Within r2SCAN+rVV10, aminated monoclinic HfO2(001), with 3.8 bridging NH2 and 3.8 bridging OH per nm², after adsorbing 7.6 HCl per nm² (1.05 nm² cell) (remark: a rebuilt layer, which a real surface needn't reach; the starting surface has a lower form) is found to have a modification-induced vacuum level shift, measured against the potential deep inside the slab of 0.51 eV.
hexagonal CuLuSn (P6₃/mmc) (r²SCAN geometry) was studied in r2SCAN + spin-orbit coupling + Boltzmann transport with a constant relaxation time (remark: the same calculation in r2SCAN missed its lab check on Hall coefficients for a constant mean free path; the mean Hall coefficient's sign depends on the scattering that is assumed), where its initial slope dρ_H/dB of the ordinary Hall resistivity for B ∥ a at 295 K (negative if electron-like) equals 1.10 ×10⁻¹⁰ m³/C, its weak-field ordinary Hall constant at 295 K for a c-axis field (positive if hole-like) equals 2.85 ×10⁻¹⁰ m³/C and its orientation-averaged normal Hall coefficient at 295 K (low field, negative for n-type conduction) equals 1.69 ×10⁻¹⁰ m³/C.
Within r2SCAN on r2SCAN+rVV10 geometries, an N atom (in C2H6N; bonded to 2 C, and to Ti of the surface) of the adsorbed product of the step Hf(NMe2)4 → Hf(NMe2)3* + NMe2* on bare TiN (100) substrate (at a coverage of 0.86/nm²) (remark: the program warned about the relaxation's electronic state; the product may have lower forms) is found to have a ground-state QTAIM charge of N of -1.24 e.
A S_{Se} center in 2H-Se₂W was studied in hybrid DFT (HSE06), where its only thermodynamically stable charge state equals 0.00 e.